Crystal  Method  Remark  Rate per path of hopping along the step's foot (25 °C) [s⁻¹]
a single Ni adatom at a B step (with a triangular microfacet) of Zr(0001)  transition-state theory on RPBE with PBEsol's prefactor  the same calculation in r2SCAN+rVV10 missed its lab check on barriers; the adatom is metastable, as it's lower once it enters or rearranges the surface; the program warned about an electronic state; the slab's magnetism may be an artefact  9.4e+10